Relaxed structures from a DFT study of Ga on Si's site at the Si core of the Lomer edge dislocation in SiC (F-43m)

They can include metastable forms and reference structures, such as a clean host or a free molecule. Learned potentials proposed many of the starting structures, and made any amorphous part.

The defect in the dipole's cell (C280GaSi279, charge -1), relaxed in r2SCAN:
560
Lattice="15.3561 -15.482 -1.5404 15.3562 15.482 1.5401 0 0 12.3218" pbc="T T T"
Si 15.314 -13.821 -0.001
C 13.914 -12.654 0
C 16.964 -12.726 0
Si 15.747 -9.396 0
Si 18.824 -9.441 0.001
Si 12.738 -9.32 0
Si 9.729 -9.207 0
C 20.434 -8.356 -0.001
C 14.275 -8.263 0
C 17.31 -8.3 0.003
C 8.188 -8.196 0
C 11.271 -8.208 0
Si 6.648 -5.159 0
Si 9.725 -5.16 -0.001
Si 12.732 -5.068 0
Si 15.729 -4.987 0
Si 18.82 -4.95 0
Si 21.966 -4.883 0
Si 25.123 -4.881 0
C 8.188 -4.179 -0.001
C 5.176 -4.062 0
C 11.195 -4.056 -0.001
C 14.162 -3.904 0
C 17.214 -3.86 0
C 20.339 -3.792 0
C 26.749 -3.791 0
C 23.544 -3.693 0
Si 7.016 -1.046 0.014
Si 9.322 -1.027 -0.001
Si 4.181 -0.675 0.011
Si 12.188 -0.669 -0.001
Si 1.129 -0.579 -0.001
Si 15.246 -0.581 0
Si 18.353 -0.516 0
Si 28.734 -0.515 0
Si 21.55 -0.366 0
Si 25.538 -0.365 0
C 5.849 0.315 0.079
C 15.065 -14.908 1.54
Si 14.075 -11.565 1.54
Si 17.123 -11.634 1.539
C 18.758 -10.56 1.541
C 15.664 -10.489 1.54
C 12.678 -10.375 1.54
Si 8.188 -7.182 1.54
Si 11.273 -7.186 1.54
Si 14.286 -7.194 1.54
Si 17.323 -7.191 1.541
Si 20.436 -7.209 1.539
Si 23.544 -7.212 1.54
C 6.641 -6.178 1.54
C 9.736 -6.177 1.54
C 12.777 -6.116 1.54
C 15.786 -6.079 1.541
C 18.867 -6.076 1.54
C 21.989 -6.037 1.54
Si 8.189 -3.18 1.544
Si 5.246 -3.021 1.543
Si 11.12 -3.011 1.539
Si 14.036 -2.818 1.54
Si 17.094 -2.758 1.54
Si 20.255 -2.668 1.54
Si 26.833 -2.667 1.54
Si 23.545 -2.539 1.54
C 9.6 -2.046 1.539
C 3.918 -1.771 1.546
C 12.443 -1.755 1.539
C 15.463 -1.669 1.54
C 18.558 -1.612 1.54
C 28.527 -1.612 1.54
C 21.771 -1.481 1.54
C 25.316 -1.481 1.54
Si 6.199 1.403 1.538
Si 10.134 1.44 1.538
Si 3.045 1.593 1.536
Si 13.325 1.599 1.54
Si 16.417 1.662 1.54
Si 19.438 1.757 1.54
Si 27.649 1.757 1.54
Si 22.255 2.084 1.54
Si 24.833 2.084 1.54
C 8.211 2.407 1.537
C 4.769 2.652 1.541
C 11.6 2.656 1.54
C 14.765 2.757 1.54
C 17.816 2.829 1.54
C 20.701 3.047 1.54
C 26.386 3.047 1.54
C 23.544 3.321 1.54
Si 6.625 5.931 1.534
Si 9.762 5.949 1.542
Si 12.907 6.041 1.541
Si 15.985 6.085 1.54
Si 18.995 6.163 1.54
Si 22.003 6.275 1.54
C 8.19 7.109 1.54
C 11.306 7.135 1.543
C 14.421 7.179 1.541
C 17.456 7.216 1.54
C 20.461 7.274 1.54
Si 18.995 10.411 1.54
Si 12.914 10.535 1.541
Si 16.001 10.494 1.54
C 14.517 11.622 1.54
C 17.565 11.574 1.54
C 6.773 -2.072 1.551
Si 15.315 -13.822 3.081
C 13.916 -12.653 3.081
C 16.967 -12.726 3.081
Si 15.748 -9.397 3.08
Si 18.827 -9.446 3.08
Si 12.739 -9.32 3.08
Si 9.73 -9.208 3.08
C 20.433 -8.356 3.08
C 14.276 -8.264 3.08
C 17.313 -8.303 3.08
C 8.188 -8.196 3.08
C 11.272 -8.209 3.08
Si 6.649 -5.163 3.081
Si 9.728 -5.164 3.082
Si 12.733 -5.069 3.08
Si 15.729 -4.986 3.08
Si 18.82 -4.95 3.08
Si 21.966 -4.882 3.08
Si 25.122 -4.881 3.08
C 8.192 -4.185 3.083
C 5.175 -4.067 3.083
C 11.196 -4.057 3.08
C 14.163 -3.904 3.08
C 17.214 -3.86 3.08
C 20.339 -3.791 3.08
C 26.748 -3.791 3.08
C 23.544 -3.693 3.08
Si 7.03 -1.046 3.081
Si 9.331 -1.036 3.079
Si 4.173 -0.685 3.081
Si 12.192 -0.674 3.08
Si 1.126 -0.584 3.08
Si 15.247 -0.582 3.08
Si 18.353 -0.516 3.08
Si 28.734 -0.516 3.08
Si 21.55 -0.366 3.08
Si 25.538 -0.365 3.08
C 5.888 0.369 3.096
C 10.477 0.378 3.08
C 2.795 0.511 3.081
C 13.576 0.515 3.08
C 16.664 0.576 3.081
C 19.761 0.672 3.081
C 27.326 0.672 3.08
C 22.725 1.067 3.081
C 24.362 1.067 3.08
Si 8.192 3.569 3.075
Si 4.905 3.755 3.077
Si 11.469 3.761 3.08
Si 14.608 3.85 3.08
Si 17.658 3.917 3.08
Si 20.609 4.099 3.08
Si 26.479 4.099 3.08
Si 23.544 4.287 3.08
C 6.598 4.777 3.079
C 9.784 4.786 3.081
C 12.974 4.922 3.081
C 16.068 4.992 3.08
C 19.054 5.106 3.08
C 22.014 5.268 3.08
C 25.074 5.268 3.08
Si 11.3 8.28 3.082
Si 14.408 8.29 3.081
Si 17.444 8.286 3.08
Si 20.459 8.296 3.08
C 9.744 9.446 3.081
C 12.867 9.409 3.081
C 15.944 9.399 3.081
C 18.953 9.361 3.08
Si 14.637 12.725 3.08
Si 17.689 12.657 3.083
C 16.264 13.81 3.08
C 15.065 -14.908 4.621
Si 14.075 -11.565 4.621
Si 17.123 -11.634 4.622
C 18.758 -10.56 4.62
C 15.664 -10.489 4.621
C 12.678 -10.375 4.621
Si 8.189 -7.184 4.621
Si 11.274 -7.188 4.621
Si 14.286 -7.195 4.621
Si 17.323 -7.191 4.62
Si 20.436 -7.209 4.622
Si 23.544 -7.212 4.621
C 6.641 -6.18 4.621
C 9.738 -6.181 4.621
C 12.777 -6.117 4.621
C 15.786 -6.079 4.62
C 18.867 -6.076 4.621
C 21.989 -6.037 4.621
Si 8.188 -3.177 4.621
Si 5.248 -3.022 4.621
Si 11.121 -3.013 4.621
Si 14.037 -2.819 4.621
Si 17.094 -2.758 4.621
Si 20.255 -2.668 4.621
Si 26.833 -2.667 4.621
Si 23.544 -2.539 4.621
C 6.77 -2.057 4.621
C 9.601 -2.047 4.621
C 3.924 -1.767 4.621
C 12.444 -1.756 4.621
C 15.463 -1.669 4.621
C 18.558 -1.612 4.621
C 28.528 -1.612 4.621
C 21.771 -1.481 4.621
C 25.316 -1.481 4.621
Si 6.226 1.425 4.621
Si 10.137 1.436 4.621
Si 3.047 1.594 4.621
Si 13.325 1.598 4.621
Si 16.416 1.662 4.621
Si 19.438 1.757 4.621
Si 27.65 1.757 4.621
Si 22.255 2.084 4.621
Si 24.833 2.084 4.621
C 8.195 2.407 4.621
C 4.777 2.654 4.621
C 11.597 2.655 4.621
C 14.763 2.757 4.621
C 17.816 2.829 4.621
C 20.701 3.047 4.621
C 26.387 3.047 4.621
C 23.544 3.321 4.621
Si 6.623 5.936 4.621
Si 9.756 5.943 4.621
Si 12.904 6.039 4.621
Si 15.984 6.084 4.62
Si 18.994 6.162 4.621
Si 22.003 6.275 4.62
C 8.188 7.109 4.621
C 11.302 7.131 4.621
C 14.418 7.177 4.62
C 17.455 7.215 4.62
C 20.461 7.273 4.62
Si 18.994 10.407 4.622
Si 12.913 10.535 4.621
Si 15.999 10.492 4.621
C 14.516 11.622 4.621
C 17.562 11.57 4.622
C 5.888 0.369 6.146
Si 15.314 -13.821 6.162
C 13.914 -12.653 6.161
C 16.964 -12.726 6.161
Si 15.747 -9.396 6.161
Si 18.824 -9.441 6.16
Si 12.738 -9.32 6.161
Si 9.73 -9.207 6.161
C 20.434 -8.356 6.161
C 14.275 -8.263 6.161
C 17.31 -8.3 6.158
C 8.188 -8.196 6.161
C 11.271 -8.209 6.162
Si 6.649 -5.163 6.16
Si 9.728 -5.164 6.16
Si 12.733 -5.069 6.161
Si 15.729 -4.987 6.161
Si 18.82 -4.95 6.161
Si 21.966 -4.883 6.161
Si 25.123 -4.881 6.161
C 8.192 -4.185 6.158
C 5.175 -4.067 6.159
C 11.196 -4.057 6.161
C 14.163 -3.904 6.161
C 17.214 -3.86 6.161
C 20.339 -3.792 6.161
C 26.748 -3.791 6.161
C 23.544 -3.693 6.161
Si 7.03 -1.046 6.161
Si 9.331 -1.036 6.162
Si 4.173 -0.685 6.16
Si 12.192 -0.674 6.162
Si 1.126 -0.584 6.162
Si 15.247 -0.582 6.161
Si 18.353 -0.516 6.161
Si 28.734 -0.516 6.161
Si 21.55 -0.366 6.161
Si 25.538 -0.365 6.161
C 10.477 0.378 6.162
C 2.795 0.511 6.161
C 13.576 0.516 6.161
C 16.664 0.576 6.161
C 19.761 0.672 6.161
C 27.326 0.672 6.161
C 22.725 1.067 6.161
C 24.362 1.067 6.161
Si 8.192 3.569 6.166
Si 4.905 3.755 6.165
Si 11.469 3.761 6.162
Si 14.608 3.85 6.161
Si 17.658 3.917 6.161
Si 20.609 4.099 6.161
Si 26.479 4.099 6.161
Si 23.544 4.287 6.161
C 6.598 4.777 6.163
C 9.784 4.786 6.16
C 12.974 4.922 6.161
C 16.068 4.992 6.161
C 19.055 5.107 6.161
C 22.014 5.268 6.161
C 25.075 5.269 6.161
Si 11.3 8.28 6.16
Si 14.407 8.289 6.161
Si 17.443 8.284 6.161
Si 20.459 8.294 6.161
C 9.744 9.446 6.161
C 12.866 9.409 6.16
C 15.942 9.397 6.161
C 18.952 9.359 6.161
Si 14.637 12.724 6.161
Si 17.689 12.656 6.161
C 16.265 13.809 6.161
C 15.062 -14.908 7.701
Si 14.073 -11.565 7.702
Si 17.121 -11.632 7.703
C 15.66 -10.488 7.701
C 18.751 -10.549 7.692
C 12.676 -10.375 7.701
Si 8.188 -7.182 7.702
Si 11.273 -7.187 7.702
Si 14.286 -7.195 7.701
Si 17.323 -7.193 7.701
Si 20.436 -7.21 7.702
Si 23.546 -7.212 7.702
C 6.641 -6.177 7.702
C 9.736 -6.177 7.702
C 12.777 -6.117 7.702
C 15.786 -6.08 7.701
C 18.867 -6.076 7.701
C 21.989 -6.037 7.701
Si 8.189 -3.18 7.698
Si 5.246 -3.022 7.698
Si 11.12 -3.011 7.702
Si 14.036 -2.818 7.702
Si 17.094 -2.758 7.701
Si 20.255 -2.668 7.701
Si 26.833 -2.667 7.701
Si 23.545 -2.539 7.701
C 6.773 -2.072 7.69
C 9.6 -2.046 7.703
C 3.918 -1.771 7.696
C 12.444 -1.755 7.702
C 15.463 -1.669 7.701
C 18.558 -1.612 7.701
C 28.527 -1.612 7.701
C 21.771 -1.481 7.701
C 25.316 -1.481 7.701
Si 6.199 1.403 7.704
Si 10.134 1.44 7.704
Si 3.045 1.593 7.706
Si 13.325 1.599 7.702
Si 16.417 1.662 7.701
Si 19.438 1.757 7.701
Si 27.649 1.757 7.701
Si 22.255 2.084 7.701
Si 24.833 2.084 7.701
C 8.211 2.407 7.705
C 4.769 2.653 7.701
C 11.6 2.656 7.701
C 14.765 2.757 7.701
C 17.816 2.829 7.701
C 20.701 3.047 7.701
C 26.386 3.047 7.701
C 23.544 3.321 7.701
Si 6.625 5.931 7.708
Si 9.762 5.949 7.7
Si 12.907 6.041 7.701
Si 15.985 6.085 7.701
Si 18.994 6.162 7.701
Si 22.003 6.275 7.701
C 8.19 7.109 7.702
C 11.306 7.135 7.698
C 14.42 7.178 7.701
C 17.455 7.216 7.701
C 20.461 7.273 7.702
Si 18.994 10.407 7.7
Si 12.913 10.534 7.701
Si 15.999 10.491 7.7
C 14.516 11.622 7.701
C 17.562 11.569 7.7
Si 15.312 -13.818 9.241
C 13.91 -12.654 9.241
C 16.951 -12.728 9.241
Si 15.746 -9.397 9.241
Si 18.825 -9.446 9.241
Si 12.737 -9.32 9.242
Si 9.729 -9.207 9.242
C 20.434 -8.357 9.241
C 14.275 -8.263 9.242
C 17.311 -8.302 9.241
C 8.188 -8.196 9.242
C 11.271 -8.208 9.242
Si 6.648 -5.159 9.242
Si 9.725 -5.16 9.242
Si 12.732 -5.068 9.242
Si 15.729 -4.987 9.242
Si 18.82 -4.95 9.241
Si 21.966 -4.883 9.241
Si 25.123 -4.881 9.241
C 8.188 -4.179 9.242
C 5.176 -4.062 9.242
C 11.195 -4.056 9.242
C 14.162 -3.904 9.242
C 17.214 -3.86 9.241
C 20.339 -3.792 9.241
C 26.749 -3.791 9.241
C 23.544 -3.693 9.241
Si 7.016 -1.046 9.228
Si 9.322 -1.027 9.242
Si 4.181 -0.675 9.231
Si 12.188 -0.669 9.242
Si 1.129 -0.58 9.243
Si 15.246 -0.581 9.242
Si 18.353 -0.516 9.241
Si 28.734 -0.515 9.241
Si 21.55 -0.366 9.241
Si 25.538 -0.365 9.241
C 5.849 0.314 9.163
C 10.478 0.383 9.244
C 2.789 0.512 9.243
C 13.577 0.516 9.242
C 16.665 0.576 9.241
C 19.761 0.672 9.241
C 27.325 0.672 9.241
C 22.725 1.067 9.241
C 24.362 1.067 9.241
Si 11.478 3.765 9.242
Si 14.612 3.85 9.242
Si 17.659 3.917 9.242
Si 20.61 4.099 9.242
Si 26.478 4.099 9.242
Si 23.544 4.287 9.242
C 6.604 4.769 9.247
C 9.8 4.801 9.234
C 12.981 4.925 9.241
C 16.071 4.992 9.241
C 19.056 5.107 9.242
C 22.014 5.268 9.242
C 25.074 5.269 9.242
Si 11.301 8.28 9.241
Si 14.408 8.29 9.241
Si 17.445 8.286 9.242
Si 20.459 8.296 9.242
C 9.745 9.446 9.241
C 12.867 9.409 9.241
C 15.944 9.399 9.242
C 18.953 9.361 9.242
Si 14.637 12.725 9.242
Si 17.689 12.657 9.239
C 16.264 13.81 9.242
Si 8.228 3.572 9.25
Si 4.891 3.75 9.256
C 15.062 -14.908 10.782
Si 14.073 -11.565 10.781
Si 17.121 -11.632 10.78
C 15.66 -10.488 10.782
C 18.751 -10.549 10.791
C 12.676 -10.375 10.782
Si 8.188 -7.182 10.782
Si 11.272 -7.186 10.782
Si 14.286 -7.194 10.782
Si 17.323 -7.193 10.782
Si 20.436 -7.21 10.781
Si 23.546 -7.212 10.781
C 6.641 -6.177 10.782
C 9.735 -6.178 10.782
C 12.776 -6.117 10.782
C 15.786 -6.08 10.782
C 18.867 -6.076 10.782
C 21.989 -6.037 10.781
Si 8.183 -3.169 10.782
Si 5.246 -3.012 10.782
Si 11.117 -3.008 10.782
Si 14.035 -2.817 10.782
Si 17.093 -2.758 10.782
Si 20.255 -2.668 10.781
Si 26.834 -2.666 10.782
Si 23.545 -2.539 10.782
C 6.768 -2.051 10.782
C 9.597 -2.041 10.782
C 3.924 -1.758 10.782
C 12.442 -1.754 10.782
C 15.463 -1.669 10.782
C 18.558 -1.612 10.782
C 28.527 -1.612 10.782
C 21.771 -1.481 10.782
C 25.316 -1.481 10.782
Ga 6.298 1.451 10.782
Si 10.141 1.467 10.782
Si 3.053 1.612 10.782
Si 13.33 1.604 10.782
Si 16.419 1.663 10.782
Si 19.439 1.757 10.782
Si 27.648 1.758 10.782
Si 22.255 2.084 10.782
Si 24.832 2.084 10.782
C 8.348 2.448 10.782
C 4.691 2.698 10.782
C 11.621 2.659 10.782
C 14.771 2.757 10.782
C 17.818 2.829 10.782
C 20.702 3.047 10.782
C 26.384 3.047 10.782
C 23.543 3.321 10.782
Si 6.627 5.931 10.782
Si 9.764 5.948 10.782
Si 12.909 6.041 10.782
Si 15.986 6.085 10.782
Si 18.995 6.163 10.782
Si 22.003 6.275 10.782
C 8.192 7.109 10.782
C 11.307 7.135 10.782
C 14.422 7.179 10.782
C 17.456 7.217 10.782
C 20.462 7.274 10.782
Si 18.995 10.411 10.782
Si 12.914 10.535 10.782
Si 16.001 10.494 10.782
C 14.517 11.622 10.782
C 17.565 11.574 10.782
C 10.478 0.383 12.319
C 2.789 0.511 12.321
C 13.577 0.516 12.321
C 16.665 0.576 12.322
C 19.761 0.672 12.322
C 27.325 0.671 12.322
C 22.725 1.067 12.322
C 24.362 1.067 12.322
Si 8.228 3.572 12.313
Si 4.891 3.75 12.307
Si 11.478 3.765 12.321
Si 14.612 3.851 12.322
Si 17.659 3.917 12.322
Si 20.61 4.099 12.322
Si 26.478 4.099 12.322
Si 23.544 4.287 12.322
C 6.604 4.769 12.316
C 9.8 4.801 12.33
C 12.981 4.925 12.323
C 16.071 4.992 12.322
C 19.056 5.107 12.322
C 22.014 5.268 12.322
C 25.074 5.269 12.322
Si 11.301 8.28 12.323
Si 14.409 8.29 12.322
Si 17.445 8.286 12.322
Si 20.459 8.296 12.322
C 9.745 9.447 12.322
C 12.867 9.409 12.322
C 15.944 9.399 12.322
C 18.953 9.362 12.322
Si 14.638 12.726 12.322
Si 17.694 12.665 12.322
C 16.264 13.811 12.322
